Task: estimate the HSE06 result for a neutral Si vacancy (V_{Si}) (site 7 of 9) in ordered Ge0.25Si0.75 in P3m1 (48-atom cell) (remark: doubtful: the moment doesn't fit the electron count, so bands are partly filled on this k-mesh).
Answer: calculated occupied-unoccupied gap 0.000 eV, M_tot per cell 0.518 μB and largest local magnetic moment (spin contribution) 0.075 μB

Q: What does HSE06 give for an ultrathin sheet of TiSSe (remark: doubtful: the step to a band edge, which was taken from another method's bands, may not hold here)?
A: The calculated occupied-unoccupied gap is 0.000 eV.

Q: What does PBEsol give for InGa4AlSb6 in R3?
A: The calculated occupied-unoccupied gap is 0.000 eV.

Task: estimate the r2SCAN result for a Sb-on-S substitution (Sb_{S}) (site 3 of 7) in ordered W0.75Mo0.25S1.75Se0.25 in P3m1 (14.3% Sb).
Answer: calculated occupied-unoccupied gap 0.000 eV

Q: What does LDA give for a Nb-on-Sn substitution (Nb_{Sn}) (site 2 of 3) in Sn3S2Se4 in P3m1 (1 in 12)?
A: The calculated occupied-unoccupied gap is 0.000 eV.

Task: estimate the PBEsol result for a P-on-S substitution (P_{S}) in ordered PbS0.5Se0.5 in P4/nmm (25% P).
Answer: calculated occupied-unoccupied gap 0.000 eV

Task: estimate the PBE result for a neutral Al-on-In antisite defect (Al_{In}) in ordered In0.5Al0.5P0.5Sb0.5 in Pmm2 (32-atom cell).
Answer: calculated occupied-unoccupied gap 0.184 eV

Task: estimate the PBEsol result for Ge3Si in P63mc (under -1.6% of biaxial strain in the (0001) plane).
Answer: calculated occupied-unoccupied gap 0.093 eV

Task: estimate the r2SCAN result for a neutral Cu interstitial defect (Cu_{i}) in SnSi2 in C2/m (36-atom cell).
Answer: calculated occupied-unoccupied gap 0.000 eV

Task: estimate the rev-vdW-DF2 result for a Fe-on-W substitution (Fe_{W}) in ordered W0.5Mo0.5STe in P3m1 (1 in 4).
Answer: calculated occupied-unoccupied gap 0.000 eV

Q: What does LDA+U give for CoAl2O4 spinel?
A: The calculated occupied-unoccupied gap is 2.680 eV.

Q: What does r2SCAN give for an In-on-Sn substitution (In_{Sn}) (site 1 of 2) in SnSi2Ge3 in P3m1 (1 in 8)?
A: The calculated occupied-unoccupied gap is 0.000 eV.

Task: estimate the HSE06 result for an Al-on-In substitution (Al_{In}) (next to 3 As and 1 Sb) in In2GaAsSb2 in P3m1 (1 in 8).
Answer: calculated occupied-unoccupied gap 0.074 eV

Task: estimate the LDA result for Al substituting for Mg (site 2 of 3) in Mg6ZnS7 in R-3m (16.7% Al).
Answer: calculated occupied-unoccupied gap 0.000 eV

Q: What does rev-vdW-DF2 give for Cd substituting for Ga (site 4 of 4) in Ga2TeSe in P3m1 (1 in 16)?
A: The calculated occupied-unoccupied gap is 0.000 eV.

Q: What does PBEsol give for a Pb-on-Ag substitution (Pb_{Ag}) in AgCuS in Cmcm (1 in 8)?
A: The calculated occupied-unoccupied gap is 0.000 eV.